Computed values

DFT-HSE06 run on Pt3Rh2Ir2Fe2 [Cm] (remark: not the ground state) finished: density of states within about 0.4 eV of the Fermi level = 0.604 states/eV per atom, spin polarisation near the Fermi level = -8.58 %, largest spin moment on one atom = 3.679 μB
r2SCAN+SOC run on Ca3Mg2Au3 [P63/mcm], neutral Au-on-Mg antisite, 32-atom cell finished: density of states within about 0.4 eV of the Fermi level = 0.471 states/eV per atom
optPBE-vdW run on Y8ON3 [C222] finished: density of states within about 0.4 eV of the Fermi level = 0.816 states/eV per atom
AM05 run on Cu9NiLi2 [P-3m1] finished: density of states within about 0.4 eV of the Fermi level = 0.363 states/eV per atom